DFT results

With r2SCAN, we obtain for orthorhombic In3Ni2Sr (space group #63) a volume-normalized absorption cross section of a small nanosphere in water (400–700 nm) of 17 μm²/μm³ and a volume-normalized absorption cross section of a small nanosphere in water (700–1350 nm) of 7.0 μm²/μm³.
Calculations on PdAs (space group Pnma) with r2SCAN yield a volume-normalized absorption cross section of a small nanosphere in water (400–700 nm) of 19 μm²/μm³ and a volume-normalized absorption cross section of a small nanosphere in water (700–1350 nm) of 3.9 μm²/μm³.
Calculations on monoclinic ZnAu3Cu (space group #15) with r2SCAN yield a volume-normalized absorption cross section of a small nanosphere in water (400–700 nm) of 29 μm²/μm³ and a volume-normalized absorption cross section of a small nanosphere in water (700–1350 nm) of 1.0 μm²/μm³.
With r2SCAN, we obtain for tetragonal InZn8 (space group #139) a volume-normalized absorption cross section of a small nanosphere in water (400–700 nm) of 6.7 μm²/μm³ and a volume-normalized absorption cross section of a small nanosphere in water (700–1350 nm) of 0.22 μm²/μm³.
With r2SCAN, we obtain for tetragonal Ga4PtRh3Y2 (space group #115) a volume-normalized absorption cross section of a small nanosphere in water (400–700 nm) of 20 μm²/μm³ and a volume-normalized absorption cross section of a small nanosphere in water (700–1350 nm) of 5.3 μm²/μm³.
Calculations on Sc4IrCu2Ga (space group R-3m) with r2SCAN yield a volume-normalized absorption cross section of a small nanosphere in water (400–700 nm) of 18 μm²/μm³ and a volume-normalized absorption cross section of a small nanosphere in water (700–1350 nm) of 8.3 μm²/μm³.
Calculations on trigonal CoCrAs2 (space group #164) with r2SCAN yield a volume-normalized absorption cross section of a small nanosphere in water (400–700 nm) of 15 μm²/μm³ and a volume-normalized absorption cross section of a small nanosphere in water (700–1350 nm) of 7.8 μm²/μm³.
Calculations on hexagonal Zr3C2S (space group #194) with r2SCAN yield a volume-normalized absorption cross section of a small nanosphere in water (400–700 nm) of 19 μm²/μm³ and a volume-normalized absorption cross section of a small nanosphere in water (700–1350 nm) of 6.7 μm²/μm³.
Calculations on Zr3RhPt2Al3 (space group P-62m) with r2SCAN yield a volume-normalized absorption cross section of a small nanosphere in water (400–700 nm) of 14 μm²/μm³ and a volume-normalized absorption cross section of a small nanosphere in water (700–1350 nm) of 4.6 μm²/μm³.
With r2SCAN, we obtain for CaMgIn2 (space group P4/mmm) a volume-normalized absorption cross section of a small nanosphere in water (400–700 nm) of 17 μm²/μm³ and a volume-normalized absorption cross section of a small nanosphere in water (700–1350 nm) of 2.3 μm²/μm³.
With r2SCAN, we obtain for SrCaMgIn (space group F-43m) a volume-normalized absorption cross section of a small nanosphere in water (400–700 nm) of 25 μm²/μm³ and a volume-normalized absorption cross section of a small nanosphere in water (700–1350 nm) of 7.9 μm²/μm³.
Calculations on orthorhombic Sn4InBa (space group #71) with r2SCAN yield a volume-normalized absorption cross section of a small nanosphere in water (400–700 nm) of 12 μm²/μm³ and a volume-normalized absorption cross section of a small nanosphere in water (700–1350 nm) of 3.4 μm²/μm³.
Calculations on Ti3SnN2 (space group P63/mmc) with r2SCAN yield a volume-normalized absorption cross section of a small nanosphere in water (400–700 nm) of 19 μm²/μm³ and a volume-normalized absorption cross section of a small nanosphere in water (700–1350 nm) of 3.8 μm²/μm³.
With r2SCAN, we obtain for orthorhombic Rh4RuLa2B4 (space group #69) a volume-normalized absorption cross section of a small nanosphere in water (400–700 nm) of 14 μm²/μm³ and a volume-normalized absorption cross section of a small nanosphere in water (700–1350 nm) of 4.2 μm²/μm³.
With r2SCAN, we obtain for NiBe (space group Pm-3m) a volume-normalized absorption cross section of a small nanosphere in water (400–700 nm) of 20 μm²/μm³ and a volume-normalized absorption cross section of a small nanosphere in water (700–1350 nm) of 6.0 μm²/μm³.
Calculations on tetragonal Au14CuMg (space group #123) with r2SCAN yield a volume-normalized absorption cross section of a small nanosphere in water (400–700 nm) of 31 μm²/μm³ and a volume-normalized absorption cross section of a small nanosphere in water (700–1350 nm) of 1.1 μm²/μm³.
With r2SCAN, we obtain for monoclinic RhNi2Mg8 (space group #12) a volume-normalized absorption cross section of a small nanosphere in water (400–700 nm) of 14 μm²/μm³ and a volume-normalized absorption cross section of a small nanosphere in water (700–1350 nm) of 5.8 μm²/μm³.
Calculations on tetragonal Pt2MoTa (space group #139) with r2SCAN yield a volume-normalized absorption cross section of a small nanosphere in water (400–700 nm) of 10 μm²/μm³ and a volume-normalized absorption cross section of a small nanosphere in water (700–1350 nm) of 3.3 μm²/μm³.
Calculations on orthorhombic In6AgMg5 (space group #71) with r2SCAN yield a volume-normalized absorption cross section of a small nanosphere in water (400–700 nm) of 5.6 μm²/μm³ and a volume-normalized absorption cross section of a small nanosphere in water (700–1350 nm) of 2.9 μm²/μm³.
With r2SCAN, we obtain for tetragonal PtMg2BaSi (space group #107) a volume-normalized absorption cross section of a small nanosphere in water (400–700 nm) of 18 μm²/μm³ and a volume-normalized absorption cross section of a small nanosphere in water (700–1350 nm) of 5.0 μm²/μm³.
Calculations on hexagonal Hf4N3S (space group #194) with r2SCAN yield a volume-normalized absorption cross section of a small nanosphere in water (400–700 nm) of 20 μm²/μm³ and a volume-normalized absorption cross section of a small nanosphere in water (700–1350 nm) of 3.4 μm²/μm³.
Calculations on tetragonal In3Pd12Sb (space group #123) with r2SCAN yield a volume-normalized absorption cross section of a small nanosphere in water (400–700 nm) of 15 μm²/μm³ and a volume-normalized absorption cross section of a small nanosphere in water (700–1350 nm) of 3.5 μm²/μm³.
With r2SCAN, we obtain for Sc3CoRh2 (space group P4/mmm) a volume-normalized absorption cross section of a small nanosphere in water (400–700 nm) of 18 μm²/μm³ and a volume-normalized absorption cross section of a small nanosphere in water (700–1350 nm) of 6.4 μm²/μm³.
With r2SCAN, we obtain for monoclinic ZrSiP2 (space group #6) a volume-normalized absorption cross section of a small nanosphere in water (400–700 nm) of 7.5 μm²/μm³ and a volume-normalized absorption cross section of a small nanosphere in water (700–1350 nm) of 2.3 μm²/μm³.
With r2SCAN, we obtain for Ti3C2 MXene (space group P63/mmc) a volume-normalized absorption cross section of a small nanosphere in water (400–700 nm) of 14 μm²/μm³ and a volume-normalized absorption cross section of a small nanosphere in water (700–1350 nm) of 5.3 μm²/μm³.
Calculations on monoclinic Ba6O5F (space group #12) with r2SCAN yield a volume-normalized absorption cross section of a small nanosphere in water (400–700 nm) of 0.88 μm²/μm³ and a volume-normalized absorption cross section of a small nanosphere in water (700–1350 nm) of 31 μm²/μm³.
Calculations on rhombohedral GaFe3C (space group #166) with r2SCAN yield a volume-normalized absorption cross section of a small nanosphere in water (400–700 nm) of 12 μm²/μm³ and a volume-normalized absorption cross section of a small nanosphere in water (700–1350 nm) of 6.2 μm²/μm³.
Calculations on body-centered cubic Tl with r2SCAN yield a volume-normalized absorption cross section of a small nanosphere in water (400–700 nm) of 12 μm²/μm³ and a volume-normalized absorption cross section of a small nanosphere in water (700–1350 nm) of 2.9 μm²/μm³.
With r2SCAN, we obtain for orthorhombic Ga5PtLa2 (space group #63) a volume-normalized absorption cross section of a small nanosphere in water (400–700 nm) of 12 μm²/μm³ and a volume-normalized absorption cross section of a small nanosphere in water (700–1350 nm) of 4.0 μm²/μm³.
Calculations on Ni5B16 (space group Pmma) with r2SCAN yield a volume-normalized absorption cross section of a small nanosphere in water (400–700 nm) of 16 μm²/μm³ and a volume-normalized absorption cross section of a small nanosphere in water (700–1350 nm) of 5.6 μm²/μm³.
Calculations on rhombohedral Pd4W (space group #166) with r2SCAN yield a volume-normalized absorption cross section of a small nanosphere in water (400–700 nm) of 12 μm²/μm³ and a volume-normalized absorption cross section of a small nanosphere in water (700–1350 nm) of 2.7 μm²/μm³.
With r2SCAN, we obtain for orthorhombic Zn5Pt2Mg (space group #71) a volume-normalized absorption cross section of a small nanosphere in water (400–700 nm) of 20 μm²/μm³ and a volume-normalized absorption cross section of a small nanosphere in water (700–1350 nm) of 3.7 μm²/μm³.